Simulation summary

compound & symmetry & system & functional & surface energy γ [J m-2] \\
\hline
ZrAuAl2 & P4/mmm & (111) surface & r2SCAN & 1.66 \\
Sr2AgGe3(110) surface & Fmmm & - & r2SCAN & 0.78 \\
V6SiC3(10-1) surface & P2_1/m & - & r2SCAN & 2.27 \\
Mn2Pd6Cu(001) surface & P4_2/mnm & - & r2SCAN & 1.70 \\
PdAl2(110) surface & Fm-3m & - & r2SCAN & 1.39 \\
orthorhombic CaMoO3(210) surface & - & - & r²SCAN+U+rVV10 & 1.66 \\
SrCu2Sn2(20-1) surface & C2/m & - & r²SCAN+rVV10 & 1.07 \\
CsI7 & Cmcm & (221) surface & r²SCAN+rVV10 & 0.13 \\